According to r2SCAN+rVV10 on rescaled r2SCAN geometries, the bound P–vacancy pair, with the vacancy on the Al site, in Ni2Al3 (P-3m1, No. 164) (energetically preferred site on the Al sublattice) (remark: not checked against measurements; includes the vacancy's move to another kind of site) has a base-10 logarithm of the number of vacancies per host atom needed to bind half of the phosphorus atoms at 100 °C of -50.0, a base-10 logarithm of the number of vacancies per host atom needed to bind half of the phosphorus atoms at 400 °C of -28.0 and a base-10 logarithm of the number of vacancies per host atom needed to bind half of the phosphorus atoms at 800 °C of -17.7.